First-principles data

[BEEF-vdW] TbPtAs in F-43m: density of states within about 0.2 eV of the Fermi energy = 1.784 states/eV per atom, mean Fermi speed = 0.426 10⁵ m/s, spin polarization around the Fermi energy = -94.95 %, polycrystalline shear modulus in the Voigt-Reuss-Hill approximation = 23.06 GPa, modulus of elasticity (Hill average) = 63.58 GPa, stiffness matrix element C11 = 119.8 GPa
[HSE06] TiSiP in P4/nmm, uniaxial strain ε = +1.5% along [110]: density of states within about 0.2 eV of the Fermi energy = 0.269 states/eV per atom